Simulation summary

## Cd3Zn2Se2Te3 (space group Imm2, orthorhombic)
MS-B86bl results
average electron effective mass: 0.08 m0

## YHBrI (space group P-3m1), sheet, 1 layer
HISS+SOC results
average electron effective mass: 2.25 m0

## AsSeCl (space group P3m1), sheet, 1 layer
HSE06+D3(BJ) results
average electron effective mass: 0.21 m0

## CsKSSe (space group P3m1, trigonal)
SCAN results
average electron effective mass: 0.44 m0

## barium thorium copper selenide (Ba2ThCu2Se5) (space group C2/m, monoclinic)
r2SCAN+D3(BJ)-ATM results
average electron effective mass: 0.52 m0

## ScSeCl (space group Pmmn, orthorhombic), freestanding sheet, 1 layer
rVV10 results
remark: doubtful: two programs disagree under rVV10
average electron effective mass: 3.54 m0

## strontium lead tantalum oxide (SrPbTa2O7) (space group C2, monoclinic)
DFT-r2SCAN results
average electron effective mass: 1.01 m0

## CdAt2 (space group R-3m, rhombohedral), freestanding sheet, 2 layers
DFT (LDA) results
average electron effective mass: 0.14 m0

## Rb4Li4SeSTe2 (space group I4mm, tetragonal)
DFT-PBEsol results
average electron effective mass: 0.26 m0

## MgZnC2N4 (space group I212121, orthorhombic)
DFT-r2SCAN results
average electron effective mass: 0.76 m0

## Cd2Hg2SSe3 (space group Amm2, orthorhombic)
DFT-r2SCAN results
remark: doubtful: the gap is so narrow that the bands may be inverted
average electron effective mass: 0.03 m0

## Zr2FePtSbAs (space group Cc, monoclinic)
DFT-r2SCAN results
remark: doubtful
average electron effective mass: 2.87 m0